{"compound": "6-layer stack of BN in Ab Bc Ca Ab Ca Ab stacking", "system": "stacking written from the bottom layer up, anion sites capitalized", "method": "rev-vdW-DF2 with spin-orbit coupling", "remark": "not checked against measurements", "projected weight of the lowest-energy conduction band state on layer 5 from the bottom [%]": 13, "projected weight of the lowest-energy conduction band state on layer 6 from the bottom [%]": 3}